{"formula": "I4/mmm Pt2Si(112) on top of I4mm Pb2ZrTiO6(100) [perovskite (110)]", "xc": "r2SCAN+rVV10", "interface dipole [eV]": 2.35}
{"formula": "lanthanum hypophosphite", "sg": "#2", "case": "conduction-band electrons", "xc": "HSE06 + SOC", "Seebeck coefficient at 300 K (doping 1e+18 per cm³) [μV/K]": -685, "Seebeck coefficient at 300 K (doping 1e+19 per cm³) [μV/K]": -487, "Seebeck coefficient at 300 K (doping 1e+20 per cm³) [μV/K]": -294, "Seebeck coefficient at 300 K (doping 1e+21 per cm³) [μV/K]": -111}